Calculated properties

[PBEsol] Pt4Ca4Si3Ge (space group R3, no. 146): mean atomic volume = 21.2 Å3/atom
[PBEsol] Pt-Cu compound Pt3Cu, (110)-cut slab, thickness ≈ 10 Å, indexed as {100} in the underlying cubic cell: E_vac − E_F = 5.60 eV
[PBEsol] W-Ru-Al compound WRu5Al4 (space group P4/mmm, no. 123): DOS near E_F (about ±0.4 eV) = 0.667 states/eV per atom
[HSE06] hafnium tungsten nitride HfW3N2 (space group P4mm, no. 99), bismuth atom occupying a tungsten lattice site (site 3 of 3), 4.17% Bi doping: DOS near E_F (about ±0.4 eV) = 0.212 states/eV per atom
[SOGGA] Li-Tl compound Li2Tl (space group Cmcm, no. 63), indium atom occupying a thallium lattice site, substitution level 1/12: energy of substitution = -0.11 eV
[mBEEF] samarium thallium selenide SmTlSe2 (space group R-3m, no. 166), (11-20)-oriented surface, 4.2 Å thick film: conduction band minimum below the vacuum level = 4.96 eV
[r2SCAN] Ta2W (space group P-3m1): DOS near E_F (about ±0.2 eV) = 0.910 states/eV per atom, mean Fermi velocity ⟨v_F⟩ = 4.752 10⁵ m/s
[r²SCAN+D3(BJ)-ATM] Cd7S3Se2Te2 (space group Imm2), Br substituting for Te, 1 in 4 (remark: doubtful: it includes the strain energy of another functional's geometry): energy of substitution = 0.26 eV
[HSEsol] Hf3Mn2Pd (space group P4/mmm), (110) surface, 4.5 Å film: magnetic moment per atom = 0.78 μB/atom
[PBEsol] rubidium copper chloride RbCuCl3 (space group I4/mmm, no. 139), (100)-oriented surface, 13.6 Å thick film: conduction band minimum below the vacuum level = 6.02 eV
[SG4] barium platinum phosphide BaPt2P (space group I41/amd, no. 141), tellurium atom occupying a phosphorus lattice site, substitution level 1/8 (remark: doubtful: it includes the strain energy of another functional's geometry): energy of substitution = 0.61 eV
[HSE06] Ba3Al2Sn3 (space group P21/m): computed electronic gap between occupied and empty levels = 0.000 eV
[MS-PBEl] lead tin sulfide Pb4SnS5 (space group C2/m, no. 12), arsenic atom occupying a sulfur lattice site (next to 5 Pb and 1 Sn), substitution level 1/15 (remark: doubtful: it includes the strain energy of another functional's geometry): energy of substitution = 1.00 eV
[PBEsol] HgCd2SSe2 (space group P3m1, no. 156): second-order elastic constant C44 = 13.26 GPa, Poisson's ratio from the Hill-averaged bulk and shear moduli = 0.371, longitudinal wave speed c_L in a polycrystal = 3.455 km s⁻¹, aggregate shear-wave velocity V_S = 1.563 km s⁻¹, Debye temperature from elastic constants = 174.5 K
[HSE06] La3GeS2 (space group P-3m1), Si substituting for Ge, 1 in 4: energy of substitution = 0.41 eV
[BEEF-vdW] silver tin selenide Ag2SnSe3, (010)-cut slab, film thickness ~13 Å, {110}-oriented with respect to the parent cubic axes, S in place of the outermost Se: computed E_g = 0.00 eV
[HSEsol+SOC] titanium bismuth phosphide Ti6Bi2P (space group P-62m, no. 189), (10-10)-oriented surface, 6.3 Å thick film: E_vac − E_F = 3.90 eV
[HSE06] chromium vanadium telluride Cr4VTe8 (space group P-3m1, no. 164), selenium atom occupying a tellurium lattice site (3-fold site), substitution level 1/16: DOS near E_F (about ±0.4 eV) = 0.267 states/eV per atom, spin polarisation near the Fermi level = 40.88 %, net spin magnetisation per cell = 27.17 μB, maximum atom-resolved spin moment = 3.563 μB
[PET-OMat-S (machine-learned potential)] RuMn2C6N6 (space group P-31m, no. 162), neutral vacant manganese site, supercell size: 30 atoms, reference: pure elements: E_form = 1.52 eV
[PBEsol] Pt-Sn compound Pt5Sn (space group Cmmm, no. 65): Debye temperature from elastic constants = 234.0 K
[LDA] magnesium zinc mercury telluride MgZn2HgTe4 (space group I-4, no. 82): computed E_g = 0.78 eV
[HSE06] Mo-Ru compound MoRu2, (0001)-cut slab, ≈13-Å-thick layer: computed E_g = 0.00 eV
[r2SCAN] MnSe2O5 (space group C2/c), (001) surface, 7.6 Å film: E_surf = 0.24 J m⁻²
[r2SCAN] Ga5P2Sb3(100) surface (space group Imm2, no. 44), 8.3 Å thick film: E_vac − E_VBM = 5.07 eV